With r2SCAN, we obtain for Zn2Pt4Hf3 (C2/m) a (ρλ)_max (worst transport axis) of 23.3 ×10⁻¹⁶ Ω m².
Calculations on Cu12Ca (I4/mmm) with r2SCAN yield a (ρλ)_max (worst transport axis) of 14.4 ×10⁻¹⁶ Ω m².
Calculations on Sn6CoSc2 (Cmmm) with r2SCAN yield a (ρλ)_max (worst transport axis) of 30.9 ×10⁻¹⁶ Ω m².
Calculations on W3Ta (Cmcm) with r2SCAN yield a (ρλ)_max (worst transport axis) of 13.3 ×10⁻¹⁶ Ω m².
Calculations on Au6Ag5 (C2/m) with r2SCAN yield a (ρλ)_max (worst transport axis) of 15.4 ×10⁻¹⁶ Ω m².
With r2SCAN, we obtain for InNi9Ge2 (P4/mmm) a (ρλ)_max (worst transport axis) of 28.0 ×10⁻¹⁶ Ω m² and a transport spin polarization of 19 %.
Calculations on Nb5As3 (Pnma) with r2SCAN yield a (ρλ)_max (worst transport axis) of 40.1 ×10⁻¹⁶ Ω m².
Calculations on RhZrHf2 (P4/mmm) with r2SCAN yield a (ρλ)_max (worst transport axis) of 11.7 ×10⁻¹⁶ Ω m².
Calculations on Ir2SmSi2 (P4/nmm) with r2SCAN yield a (ρλ)_max (worst transport axis) of 34.4 ×10⁻¹⁶ Ω m².
Calculations on La2Pd4ZnP3 (P-4m2) with r2SCAN yield a (ρλ)_max (worst transport axis) of 32.8 ×10⁻¹⁶ Ω m².
Calculations on Zn2Cu9La3 (Immm) with r2SCAN yield a (ρλ)_max (worst transport axis) of 21.5 ×10⁻¹⁶ Ω m².
With r2SCAN, we obtain for Ti5NbPt2 (P-4m2) a (ρλ)_max (worst transport axis) of 18.7 ×10⁻¹⁶ Ω m².
Calculations on Au5Rb (P6/mmm) with r2SCAN yield a (ρλ)_max (worst transport axis) of 22.8 ×10⁻¹⁶ Ω m².
Calculations on Ni4CaGe6 (I-42m) with r2SCAN yield a (ρλ)_max (worst transport axis) of 17.7 ×10⁻¹⁶ Ω m².
Calculations on BiCu6Pd12 (R-3) with r2SCAN yield a (ρλ)_max (worst transport axis) of 17.5 ×10⁻¹⁶ Ω m².
Calculations on NiCr2Te6 (P-31m) with r2SCAN+rVV10 yield a (ρλ)_max (worst transport axis) of 51.3 ×10⁻¹⁶ Ω m².
Calculations on Fe4YGe2 (P42/mnm) with r2SCAN yield a (ρλ)_max (worst transport axis) of 20.5 ×10⁻¹⁶ Ω m² and a transport spin polarization of 47 %.
With r2SCAN, we obtain for Pd6AuAs (C2/m) a (ρλ)_max (worst transport axis) of 14.5 ×10⁻¹⁶ Ω m².
With r2SCAN, we obtain for Co3LaSi7 (R-3c) a (ρλ)_max (worst transport axis) of 81.5 ×10⁻¹⁶ Ω m².
Calculations on Pt6Ni2LaCaB2 (Cmmm) with r2SCAN yield a (ρλ)_max (worst transport axis) of 26.9 ×10⁻¹⁶ Ω m².
With r2SCAN, we obtain for Al3RhScY2Ge2 (Amm2) a (ρλ)_max (worst transport axis) of 37.3 ×10⁻¹⁶ Ω m².
Calculations on Ga3MgBa (I-4m2) with r2SCAN yield a (ρλ)_max (worst transport axis) of 26.3 ×10⁻¹⁶ Ω m².
Calculations on Ga3Zn5Ca2 (Ibam) with r2SCAN yield a (ρλ)_max (worst transport axis) of 14.7 ×10⁻¹⁶ Ω m².
With r2SCAN, we obtain for FeZr3Sc3Sb2 (P-62m) a (ρλ)_max (worst transport axis) of 67.0 ×10⁻¹⁶ Ω m² and a transport spin polarization of 38 %.